Calculated properties

CaNi$_{2}$Pd$_{2}$Al$_{6}$ (Amm2, orthorhombic); GGA-PBEsol; density of states within about 0.4 eV of the Fermi level 0.391 states/eV per atom
Ti7Co (Pm-3); mBEEF; density of states within about 0.2 eV of the Fermi level 1.806 states/eV per atom
orthorhombic Cu2ZnTiTe4 (Aem2); r2SCAN meta-GGA; volume 27.6 Å³/atom
CrVF$_{6}$ (R$\bar{3}$, rhombohedral); HSE06 hybrid DFT; largest spin moment on one atom 2.870 μB
V2IrNi2Si4 (P3m1), +2% uniaxial strain along [0001]; r2SCAN meta-GGA; net moment 0.21 μB/atom
Zn$_{3}$Ga$_{2}$Se$_{6}$ (R3, rhombohedral), (10$\bar{1}$0) plane strained biaxially by -2%; GGA-PBEsol; hole mass (harmonic mean over directions) 0.704 m_e; energy relative to the unstrained cell 5.786 meV/atom; mean in-plane stress, positive in tension -1.883 GPa
Li$_{2}$HCl (R$\bar{3}$m, rhombohedral), (0001) biaxial strain, ε$_{∥}$ = +3%, ε$_{⊥}$ = 0; vdW-DF-cx; energy relative to the unstrained cell 5.857 meV/atom; mean in-plane stress, positive in tension 2.321 GPa
W2S3 (P21/m), +1% biaxial strain in the (001) plane; PET-OMat-S (machine-learned potential); energy relative to the unstrained cell 1.975 meV/atom; mean in-plane stress, positive in tension 1.917 GPa
TaNb$_{3}$As$_{4}$Se$_{4}$ (C2, monoclinic); r2SCAN meta-GGA; lattice constant a 6.270 Å; lattice constant b 12.29 Å; lattice constant c 6.269 Å; density 7.831 g/cm³; mean distance to the nearest neighbour 2.640 Å; β of the conventional cell 109.3 °
MoCu3RuNi3 (Amm2); GGA-PBEsol; volume 11.9 Å³/atom
ZrTiIr$_{4}$Cu$_{2}$ (P4/mmm, tetragonal), at a pressure of 4 GPa; r2SCAN meta-GGA; density of states within about 0.4 eV of the Fermi level 0.701 states/eV per atom
MoB (I4$_{1}$/amd, tetragonal); r2SCAN meta-GGA; elastic constant C33 584.0 GPa; elastic constant C44 227.8 GPa; Poisson's ratio (Hill average) 0.225; longitudinal speed of sound in a polycrystal 8.466 km/s; transverse speed of sound in a polycrystal 5.045 km/s; elastic Debye temperature 764.4 K; vs expt.: MoB (phase not stated): Debye temperature 553 K (calorimetric, low-temperature specific heat)